* SrCo₃P₂ (C2/m): r²SCAN nearest-neighbour bond length d(Co–P) 2.17 Å, nearest-neighbour bond length d(Sr–P) 3.12 Å
* NbVCo₂Sn₂ (Pm): r²SCAN net spin moment 0.0 Bohr magnetons per atom
* YMg2Ga9 (P4/mmm): r²SCAN calculated band-gap energy 0.0 eV
* C8H12N2S4 (P21/c): r²SCAN+rVV10 shifted to the HSE06 gap threshold energy for direct absorption of 1 per micrometer 4.86 eV, calculated offset of the absorption onset above the band gap 0.00 eV, threshold energy for direct absorption of 10 per micrometer 4.96 eV, 589 nm absorption coefficient due to k-conserving transitions 0.00 per μm, maximum theoretical PV efficiency for a 0.5-micrometer-thick absorber (direct absorption only) 0.0 %
* Ca₅Pd₂In (I4/mcm): r²SCAN ρλ product along the least favorable axis 55.9 ×10⁻¹⁶ Ω m²
* Y₃AlN₂ (P6₃/mmc): r²SCAN elastic stiffness constant C11 211 GPa, elastic stiffness constant C12 63.5 GPa, elastic stiffness constant C13 56.2 GPa, elastic stiffness constant C33 211 GPa, elastic stiffness constant C44 71.7 GPa
* SrMnSnBr₆ (P-31c): r²SCAN+U+rVV10 conduction-band effective mass 0.71 m0
* La₆Mg₅In (Cmmm): r²SCAN per-atom electron population of the occupied In(5p) states 2.3, centroid of the occupied In 5p PDOS (E_F = 0) -1.37 eV